First-principles data

Y3Sc2Ga2N7 [I4/mmm] / r²SCAN / calculated smallest direct gap 0.622 eV